DFT results

| Crystal | Case | Theory | Remark | Result |
|---|---|---|---|---|
| slab model of the tetragonal Hf$_{0.5}$Zr$_{0.5}$O$_2$ (100) surface (P42/nmc, free-standing, 3 cation layers) | indices based on a 3.6 × 3.6 × 5.2 Å unit cell, layered Hf/Zr ordering, bare surfaces | r2SCAN+rVV10 | not checked against measurements; the film left that phase as it relaxed, and what it became depends on the search | mean bond length of O bound to 2 cations (at the face with the higher vacuum level) 2.00 Å; mean Bader charge of O bound to 2 cations (at the face with the higher vacuum level) -1.24 e; mean bond length of O bound to 3 cations (at the face with the higher vacuum level) 2.13 Å; mean Bader charge of O bound to 3 cations (at the face with the higher vacuum level) -1.32 e |
| isolated slab with 4 metal-atom layers built from bulk ferroelectric Pca21 ZrO$_2$ in the (001) orientation | polar c axis, 1 O²⁻ moved from the negative face to the positive face per 1×2 surface supercell of 53 Å² | r2SCAN+rVV10 | not checked against measurements; it may have no barrier to the lower form; only metastable | mean bond length of O bound to 2 cations (at the polarization's positive face) 1.99 Å; mean Bader charge of O bound to 2 cations (at the polarization's positive face) -1.26 e; mean bond length of O bound to 3 cations (at the polarization's positive face) 2.08 Å; mean Bader charge of O bound to 3 cations (at the polarization's positive face) -1.28 e; mean bond length of O bound to 4 cations (at the polarization's positive face) 2.25 Å; mean Bader charge of O bound to 4 cations (at the polarization's positive face) -1.38 e |
| isolated slab with 5 metal-atom layers built from bulk ferroelectric Pca21 HfO$_2$ in the (111) orientation | c-axis polarization, per 45 Å² cell: 1 extra OH⁻ on the positive side, 1 extra H⁺ on the negative side | r2SCAN+rVV10 | not checked against measurements | mean bond length of O bound to 2 cations (at the polarization's negative face) 2.00 Å; mean Bader charge of O bound to 2 cations (at the polarization's negative face) -1.28 e; mean bond length of O bound to 3 cations (at the polarization's negative face) 2.14 Å; mean Bader charge of O bound to 3 cations (at the polarization's negative face) -1.33 e; mean bond length of O bound to 4 cations (at the polarization's negative face) 2.17 Å; mean Bader charge of O bound to 4 cations (at the polarization's negative face) -1.33 e |